Simulation summary

Ti_5 cluster on the clean MgO(100) surface (lowest flat-lying form) was studied in r²SCAN+rVV10, where its shortest intracluster Ti–Ti distance equals 2.42 Å, its d_min to surface O equals 1.97 Å, its cluster charge by Bader (QTAIM) partitioning equals 0.15 e, its sum of the Hirshfeld spin moments of the cluster atoms equals 3.6 μB and its binding energy of the cluster to the surface, relative to the free cluster in the same frozen geometry (positive if bound) equals 6.10 eV.
Within r²SCAN+rVV10, Ti 3-atom cluster on α-cristobalite SiO₂(101) with 4.9 F per square nanometre (lowest heaped or upright form) is found to have a shortest intracluster Ti–Ti distance of 2.26 Å, a d_min to surface F of 2.02 Å, a cluster charge by Bader (QTAIM) partitioning of 1.49 e, a sum of the Hirshfeld spin moments of the cluster atoms of 3.8 μB and a binding energy of the cluster to the surface, relative to the free cluster in the same frozen geometry (positive if bound) of 2.73 eV.
Within r²SCAN+rVV10, Ti_2 cluster on the clean InP(110) surface (lowest form found, including any reaction with the surface) (remark: an atom lies within the surface; it reacts with the surface, and a lower structure may well be missing) is found to have a shortest intracluster Ti–Ti distance of 2.73 Å, a d_min to surface P of 2.31 Å, a cluster charge by Bader (QTAIM) partitioning of 2.66 e, a sum of the Hirshfeld spin moments of the cluster atoms of 0.0 μB and a binding energy of the cluster to the surface, relative to the free cluster in the same frozen geometry (positive if bound) of 7.49 eV.
Within r²SCAN+rVV10, a cluster of 4 Ti atoms on adsorbate-free Si(100) in the p(2×2) buckled-dimer reconstruction (lowest heaped or upright form) (remark: may include a change of the surface itself; an atom lies within the surface) is found to have a shortest intracluster Ti–Ti distance of 2.66 Å, a d_min to surface Si of 2.52 Å, a cluster charge by Bader (QTAIM) partitioning of 3.98 e, a sum of the Hirshfeld spin moments of the cluster atoms of 0.9 μB and a binding energy of the cluster to the surface, relative to the free cluster in the same frozen geometry (positive if bound) of 13.59 eV.
Within r²SCAN+rVV10, a 2-atom Ti cluster on monolayer WSe2 (lowest flat-lying form) is found to have a shortest intracluster Ti–Ti distance of 2.89 Å, a d_min to surface Se of 2.41 Å, a cluster charge by Bader (QTAIM) partitioning of 1.63 e, a sum of the Hirshfeld spin moments of the cluster atoms of 0.4 μB and a binding energy of the cluster to the surface, relative to the free cluster in the same frozen geometry (positive if bound) of 2.76 eV.
Ti_3 cluster on the clean TiC(100) surface (lowest heaped or upright form) was studied in r²SCAN+rVV10, where its shortest intracluster Ti–Ti distance equals 2.65 Å, its d_min to surface C equals 2.17 Å, its cluster charge by Bader (QTAIM) partitioning equals 1.63 e, its sum of the Hirshfeld spin moments of the cluster atoms equals 3.0 μB and its binding energy of the cluster to the surface, relative to the free cluster in the same frozen geometry (positive if bound) equals 6.68 eV.
Within r²SCAN+rVV10, Ti_3 on hydroxylated α-Al₂O₃(0001) (15.3 bridging OH nm⁻²) (lowest form found, including any reaction with the surface) (remark: it reacts with the surface, and a lower structure may well be missing) is found to have a shortest intracluster Ti–Ti distance of 2.41 Å, a d_min to surface H of 1.92 Å, a cluster charge by Bader (QTAIM) partitioning of 4.13 e, a sum of the Hirshfeld spin moments of the cluster atoms of 3.4 μB and a binding energy of the cluster to the surface, relative to the free cluster in the same frozen geometry (positive if bound) of 10.81 eV.
Within r²SCAN+rVV10, Ti_5 cluster on the clean TaC(100) surface (lowest heaped or upright form) is found to have a shortest intracluster Ti–Ti distance of 2.44 Å, a d_min to surface C of 1.99 Å, a cluster charge by Bader (QTAIM) partitioning of 2.40 e, a sum of the Hirshfeld spin moments of the cluster atoms of 0.1 μB and a binding energy of the cluster to the surface, relative to the free cluster in the same frozen geometry (positive if bound) of 13.22 eV.
Within r²SCAN+rVV10, a 3-atom Ti cluster on Ru(0001), with a full layer of H in fcc hollows (lowest form found, including any reaction with the surface) (remark: it reacts with the surface, and a lower structure may well be missing) is found to have a shortest intracluster Ti–Ti distance of 2.85 Å, a d_min to surface H of 1.89 Å, a cluster charge by Bader (QTAIM) partitioning of 4.41 e, a sum of the Hirshfeld spin moments of the cluster atoms of 0.0 μB and a binding energy of the cluster to the surface, relative to the free cluster in the same frozen geometry (positive if bound) of 14.03 eV.
a 5-atom Ti cluster on Mo(110) (lowest heaped or upright form) was studied in r²SCAN+rVV10, where its shortest intracluster Ti–Ti distance equals 2.45 Å, its d_min to surface Mo equals 2.36 Å, its cluster charge by Bader (QTAIM) partitioning equals 2.46 e, its sum of the Hirshfeld spin moments of the cluster atoms equals 3.0 μB and its binding energy of the cluster to the surface, relative to the free cluster in the same frozen geometry (positive if bound) equals 15.23 eV.
Within r²SCAN+rVV10, the Ti_n cluster (n = 5) adsorbed on a 1T-phase HfS₂ monolayer (lowest heaped or upright form) is found to have a shortest intracluster Ti–Ti distance of 2.56 Å, a d_min to surface S of 2.28 Å, a cluster charge by Bader (QTAIM) partitioning of 4.02 e, a sum of the Hirshfeld spin moments of the cluster atoms of 1.8 μB and a binding energy of the cluster to the surface, relative to the free cluster in the same frozen geometry (positive if bound) of 11.53 eV.
Ti_6 on O-terminated TiN(111), O filling every site of the next N layer (lowest flat-lying form) was studied in r²SCAN+rVV10 (remark: its magnetic state differs between methods; an idealized termination), where its shortest intracluster Ti–Ti distance equals 2.80 Å, its d_min to surface O equals 2.00 Å, its cluster charge by Bader (QTAIM) partitioning equals 6.01 e, its sum of the Hirshfeld spin moments of the cluster atoms equals 7.2 μB and its binding energy of the cluster to the surface, relative to the free cluster in the same frozen geometry (positive if bound) equals 17.42 eV.
Ti_5 on monolayer h-BN (lowest flat-lying form) was studied in r²SCAN+rVV10, where its shortest intracluster Ti–Ti distance equals 2.34 Å, its d_min to surface N equals 2.14 Å, its cluster charge by Bader (QTAIM) partitioning equals 2.08 e, its sum of the Hirshfeld spin moments of the cluster atoms equals 0.0 μB and its binding energy of the cluster to the surface, relative to the free cluster in the same frozen geometry (positive if bound) equals 4.36 eV.
monolayer WS₂ with an adsorbed Ti_6 cluster (lowest flat-lying form) was studied in r²SCAN+rVV10, where its shortest intracluster Ti–Ti distance equals 2.63 Å, its d_min to surface S equals 2.26 Å, its cluster charge by Bader (QTAIM) partitioning equals 5.20 e, its sum of the Hirshfeld spin moments of the cluster atoms equals 0.0 μB and its binding energy of the cluster to the surface, relative to the free cluster in the same frozen geometry (positive if bound) equals 10.91 eV.
a 5-atom Ti cluster on graphene (lowest flat-lying form) was studied in r²SCAN+rVV10, where its shortest intracluster Ti–Ti distance equals 2.58 Å, its d_min to surface C equals 2.24 Å, its cluster charge by Bader (QTAIM) partitioning equals 3.21 e, its sum of the Hirshfeld spin moments of the cluster atoms equals 3.3 μB and its binding energy of the cluster to the surface, relative to the free cluster in the same frozen geometry (positive if bound) equals 5.80 eV.
Within r²SCAN+rVV10, a 4-atom Ti cluster on bare ZrN(100) (lowest flat-lying form) (remark: its magnetic state differs between methods) is found to have a shortest intracluster Ti–Ti distance of 2.85 Å, a d_min to surface N of 1.98 Å, a cluster charge by Bader (QTAIM) partitioning of 1.14 e, a sum of the Hirshfeld spin moments of the cluster atoms of 5.2 μB and a binding energy of the cluster to the surface, relative to the free cluster in the same frozen geometry (positive if bound) of 11.73 eV.
titanium cluster containing 2 atoms, supported on cobalt(0001) (lowest flat-lying form) was studied in RPBE, where its shortest intracluster Ti–Ti distance equals 3.24 Å, its d_min to surface Co equals 2.15 Å, its cluster charge by Bader (QTAIM) partitioning equals 1.76 e, its sum of the Hirshfeld spin moments of the cluster atoms equals 2.0 μB and its binding energy of the cluster to the surface, relative to the free cluster in the same frozen geometry (positive if bound) equals 8.00 eV.
Within PBEsol, a 5-atom titanium nucleus on clean θ-TaN(0001) (Ta-terminated) (lowest flat-lying form) is found to have a shortest intracluster Ti–Ti distance of 2.60 Å, a d_min to surface Ta of 2.62 Å, a cluster charge by Bader (QTAIM) partitioning of 1.74 e, a sum of the Hirshfeld spin moments of the cluster atoms of 0.0 μB and a binding energy of the cluster to the surface, relative to the free cluster in the same frozen geometry (positive if bound) of 18.08 eV.